DFT results

Compound; Space group; Case; Functional; Remark; Result; experimental value
GaAlSb2; I-42d; (110) surface, 8.7 Å film; DFT (r2SCAN); -; surface energy 0.60 J/m²; -
YLuO3; R-3; (0001) surface, 9.9 Å film; DFT (r2SCAN); -; ionization potential 3.58 eV; -
AgHf6Sb2; -; film with its surfaces parallel to the (10-10) planes, ~13 Å thick, indexed on the ordered crystal's axes, outermost Hf replaced by Ti; DFT (r2SCAN); -; calculated band gap 0.00 eV; -
monoclinic AgCsS3 (110) surface; C2/c, no. 15; film 10.3 angstroms in thickness; DFT-PBEsol; doubtful: a label or description may not fit the structure that was computed; calculated band gap 1.56 eV; -
NiF2; Cmmm; Cu substituting for Ni, 1 in 8; DFT-PBEsol; doubtful: it relaxed to a cell whose proportions differ from the given one's by over 8%; "net spin moment of the cell 1 μB; largest spin moment on one atom 1.591 μB"; -
TiAl; R-3m; (10-11) surface, 10.0 Å film; r²SCAN+D3(BJ)-ATM; -; surface energy 1.75 J/m²; -
monoclinic Al4Ni2NbTa; Cm, no. 8; substitutional W impurity at the Ta site, 1 out of 4; r²SCAN+SOC; -; density of states within about 0.4 eV of the Fermi level 0.672 states/eV per atom; -
monoclinic Bi2Si2O7 (110) surface; C2/m, no. 12; film 16.7 angstroms in thickness; r²SCAN+D3(BJ)-ATM; -; ionization potential 6.33 eV; -
tetragonal PdCoFeMn; P4mm, no. 99; -; DFT (r2SCAN); doubtful: it relaxed to a cell whose proportions differ from the given one's by over 8%; bulk modulus 150 GPa; -
trigonal MoNb2Se2Te4; P3m1, no. 156; substitutional S impurity at the Se site (site 1 of 2), 1 out of 8; hybrid DFT (HSE06); doubtful: the cells may differ in a second way, such as a distortion that only some of them made, so their differences needn't come from the stated change; density of states within about 0.4 eV of the Fermi level 0.471 states/eV per atom; -
Cu2GaAlSe4; I-42m; Cd substituting for Al, 1 in 5; optB86b-vdW; doubtful: it includes the strain energy of another functional's geometry; substitution energy 1.10 eV; -
TaCo2Al; Fm-3m; Zn substituting for Co, 1 in 16; DFT (r2SCAN); -; "lattice constant a 5.939 Å; mean distance from the doped site to its 8 nearest neighbours 2.610 Å; change in volume per atom 0.906 %"; -
tetragonal MgLiCsS2 (100) surface; I-4m2, no. 119; film 4.2 angstroms in thickness; hybrid DFT (HSE06); -; surface energy 0.40 J/m²; -
tetragonal Ni4CaSb2 (100) surface; P4_2/mnm, no. 136; film 11.3 angstroms in thickness; hybrid DFT (HSE06); -; work function 4.01 eV; -
In3Ga3S2Te4; Cm; sheet, 3 layers; HSE06+D3; -; ionization potential 5.58 eV; -
WFePt2; P4/mmm; (110) surface, 3.8 Å film; HSEsol; doubtful: the run may have ended in a false, metastable or unconverged electronic or spin state; "density of states within about 0.2 eV of the Fermi level 0.425 states/eV per atom; spin polarisation near the Fermi level -21.15 %; largest spin moment on one atom 3.617 μB"; -
AlGa2Ni2; -; film with its surfaces parallel to the (11-20) planes, ~8 Å thick, indexed on the ordered crystal's axes, outermost Al replaced by Si; DFT-PBEsol; -; density of states within about 0.2 eV of the Fermi level 0.425 states/eV per atom; -
In7GaAs4Sb4; Pm; -; optB86b-vdW; -; calculated gap between filled and empty levels 0.000 eV; -
Zn3Al2Zr3N8; Cm; S substituting for N (site 5 of 6), 1 in 16; optB88-vdW; doubtful: it includes the strain energy of another functional's geometry; substitution energy -0.49 eV; -
AgCu2Al2; P4/mbm; (100) surface, 7.1 Å film; hybrid DFT (HSE06); doubtful: it includes the strain energy of another functional's geometry; surface energy 1.02 J/m²; -
cubic perovskite URbO3; -; -; DFT-PBEsol; -; "lattice constant a 4.311 Å; density 7.702 g/cm³; mean distance to the nearest neighbour 2.334 Å; mean distance from Rb to its 12 nearest neighbours 3.048 Å"; a = 4.323 Å (cubic perovskite)
tetragonal AlMg4Ca5; P4/mmm, no. 123; -; hybrid DFT (HSE06); doubtful: it includes the strain energy of another functional's geometry; energy of formation -0.09 eV per atom; -
rhombohedral GaHf2N; R-3m, no. 166; -; DFT-PBEsol; -; density of states within about 0.4 eV of the Fermi level 0.337 states/eV per atom; -
tetragonal Al3CuAg3 (110) surface; I4mm, no. 107; film 10.5 angstroms in thickness; r²SCAN+rVV10; -; calculated band gap 0.00 eV; -
monoclinic TiBrClI; P2_1/m, no. 11; -; rev-vdW-DF2; -; volume 29.1 Å³ per atom; -
W2TiMoTe8; P-6m2; neutral O interstitial, 36-atom cell; DFT-PBEsol; -; density of states within about 0.4 eV of the Fermi level 0.306 states/eV per atom; -
orthorhombic AlMoW2; Ama2, no. 40; substitutional Nb impurity at the Mo site, 1 out of 8; hybrid DFT (HSE06); -; substitution energy -0.22 eV; -
Au3Ag2; I4/mmm; neutral Ag-on-Au antisite (next to 8 Ag and 4 Au), 25-atom cell, Ag-rich; rMS-RPBEl; doubtful: it includes the strain energy of another functional's geometry; defect formation energy -0.02 eV; -
orthorhombic SnGeO4; Pmmm, no. 47; substitutional Bi impurity at the Ge site (site 1 of 2), 1 out of 8; DFT (r2SCAN); -; "lattice constant a 3.085 Å; lattice constant b 6.578 Å; lattice constant c 6.566 Å; mean distance from the doped site to its 6 nearest neighbours 2.175 Å; change in volume per atom 3.173 %"; -
tetragonal Ru3TaGe2 (101) surface; P4/mmm, no. 123; film 11.4 angstroms in thickness; rev-vdW-DF2; -; work function 4.83 eV; -
TaRh; P4/nmm; -; SevenNet-0 (machine-learned potential); -; "elastic constant C11 236.9 GPa; elastic constant C12 238.1 GPa; elastic constant C13 199.8 GPa; elastic constant C33 274.7 GPa; elastic constant C44 45.93 GPa"; -
Ru3CuAl8; Immm; -; DFT-PBEsol; -; volume 13.8 Å³ per atom; -